Simulation summary

monoclinic In2Cu2SSe3 in C2, No. 5
functional: LDA
ΔEf: -0.5 eV/atom

hexagonal ordered PbSe0.5Te0.5 in P-6m2, No. 187
functional: PET-MAD-S 1.6 (machine-learned potential)
ΔEf: -0.4 eV/atom

Ga3AlP3As in Cm
functional: PET-OMAD-S (machine-learned potential)
ΔEf: -0.4 eV/atom

trigonal SnRu3Ti2 in P-3m1, No. 164
functional: PET-OMat-S (machine-learned potential)
ΔEf: -0.6 eV/atom